First-principles data

Ti2Ni3 in C2/m
functional: MACE-MPA-0 (machine-learned potential)
polycrystalline shear modulus in the Voigt-Reuss-Hill approximation: 54.21 GPa
aggregate Young's modulus Y (VRH): 144.1 GPa
Poisson's ratio νH in the Hill approximation: 0.330
longitudinal wave velocity of the polycrystalline aggregate: 5.509 km s⁻¹
aggregate shear-wave velocity VS: 2.778 km s⁻¹
Debye temperature from elastic constants: 395.9 K

Sc4Au4Sn3Ge in P-43m
functional: PBEsol
polycrystalline shear modulus in the Voigt-Reuss-Hill approximation: 48.71 GPa
aggregate Young's modulus Y (VRH): 126.2 GPa
highest phonon frequency at q = 0 for the cell used in the calculation: 243.2 1/cm
mixing energy relative to ScAuSn and ScAuGe in the F4̄3m structure: 9.263 meV/atom
Poisson's ratio νH in the Hill approximation: 0.295
longitudinal wave velocity of the polycrystalline aggregate: 4.321 km s⁻¹

Cu2CdGeSeS3 in P1
functional: PBEsol
polycrystalline shear modulus in the Voigt-Reuss-Hill approximation: 27.94 GPa
aggregate Young's modulus Y (VRH): 74.60 GPa
highest phonon frequency at q = 0 for the cell used in the calculation: 343.3 1/cm
mixing energy relative to Cu₂CdGeSe₄ and Cu₂CdGeS₄ in the I4̄ structure: 3.188 meV/atom
Poisson's ratio νH in the Hill approximation: 0.335
longitudinal wave velocity of the polycrystalline aggregate: 4.740 km s⁻¹

NbVMo₂ in Fm3̄m, cubic
functional: MACE-MPA-0 (machine-learned potential)
polycrystalline shear modulus in the Voigt-Reuss-Hill approximation: 66.29 GPa
aggregate Young's modulus Y (VRH): 182.7 GPa
elastic stiffness constant C11: 458.4 GPa
elastic stiffness constant C12: 144.6 GPa
elastic stiffness constant C44: 33.96 GPa
Poisson's ratio νH in the Hill approximation: 0.378